First-principles data

formula & system & theory & remark & ionization potential [eV] \\
\hline
chromic chloride & 2D sheet, +3% in-plane biaxial strain & PBEsol & - & 6.54 \\
rubidium fluoride & 2D sheet, in the CsF lattice & PBEsol & - & 5.75 \\
GeCrTe3 & sheet, +1.2% biaxial strain in its plane & HSE06 & - & 5.49 \\
WSeTe & sheet, +2.4% biaxial strain in its plane & PBE & - & 4.85 \\
gallium monoselenide & 2D sheet & optB88-vdW & - & 6.06 \\
ordered In0.5Ga0.5Se0.25S0.25Te0.5 & sheet & HSE06+D3(BJ) & doubtful & 5.90 \\
MoWTe$_{4}$ & 2D sheet & r2SCAN+rVV10 & - & 4.96 \\
TiSTe & 2D sheet, uniaxially strained by +3% along a shortest lattice vector, transverse dimensions unchanged & BLYP & doubtful & 4.70 \\
Al$_{2}$SeS & 2D sheet, in the Ga$_{2}$SeS lattice & HSE06 & - & 6.58 \\
InBiSnTe$_{4}$ & 2D sheet, +0.75% in-plane biaxial strain & PBE & doubtful & 4.90 \\
PtSe2 & sheet, +1% uniaxial strain in its plane, at right angles to a shortest lattice vector, other dimensions held & PBEsol & - & 5.73 \\
Ge$_{2}$MoCrTe$_{6}$ & 2D sheet & PW91 & - & 5.13 \\
gallium monosulfide & 2D sheet & PBE0 & - & 7.21 \\
PtO2 & sheet, -1.6% biaxial strain in its plane & HSE06@PBE & - & 8.12 \\
Y$_{2}$Se$_{2}$Te & 2D sheet & r2SCAN & doubtful & 6.30 \\
Pt$_{4}$Se$_{3}$S$_{3}$Te$_{2}$ & 2D sheet & PBE & doubtful & 4.81 \\
Mo$_{2}$SeS$_{3}$ & 2D sheet & HSE06@PBE & - & 5.85 \\
hafnium(IV) selenide & 2D sheet, uniaxial strain ε$_{yy}$ = +2.4%, y in-plane and ⊥ shortest lattice vector & PBEsol & - & 5.48 \\
GaTlSSe & 2D sheet & HSE06 & doubtful & 5.68 \\
cobalt dichloride & 2D sheet, uniaxial strain ε$_{yy}$ = +2%, y in-plane and ⊥ shortest lattice vector & PBE+U & - & 7.43 \\
SnZrS$_{4}$ & 2D sheet & PBE & - & 6.60 \\
P & sheet, +1.6% biaxial strain in its plane & PBE & - & 5.08 \\
In$_{2}$TeSe & 2D sheet & LDA & doubtful & 5.44 \\
BaGeO$_{2}$ & 2D sheet & r2SCAN & - & 3.10 \\
NbOBrI & 2D sheet, -1.5% in-plane biaxial strain & HSE06@PBE & - & 5.64 \\
zirconium chloronitride & 2D sheet, uniaxial strain ε$_{yy}$ = +0.75%, y in-plane and ⊥ shortest lattice vector & LDA & - & 6.94 \\
Bi2Te3 & sheet, +3% uniaxial strain along a shortest lattice vector & HSE06@PBE & - & 5.64 \\
BiSbTe3 & sheet & r2SCAN+D4 & doubtful & 5.34 \\
FeCrBr$_{6}$ & 2D sheet, -1.6% in-plane biaxial strain & PBE & not the ground state & 6.46 \\
CuI & sheet, +3% uniaxial strain in its plane, at right angles to a shortest lattice vector, other dimensions held & HSEsol & - & 5.80 \\
Ge2PtS3Se3 & sheet, +0.5% biaxial strain in its plane & HSE06@PBE & doubtful & 6.02 \\
Ge$_{2}$SSe$_{3}$ & 2D sheet & MS2 & doubtful & 5.57 \\